Calculated properties

the transition state in the aqueous cleavage of the Ge-Ge bond of GeH2(GeH3)-GeH3 (a cluster model of germanium) by water, no further explicit waters, etchant at 1 mol/L, direct path with no adduct; at this point: Ge-O forms, Ge-Ge breaks and H transfer; ωB97M-V/SMD//B3LYP-D4; Ge–Ge(leaving group) Wiberg bond index: 0.36; IAO-derived charge of the germanium center: 0.55 e; charge of the departing Ge atom in the intrinsic atomic orbital basis: -0.25 e; forming-bond Ge–O Wiberg index: 0.41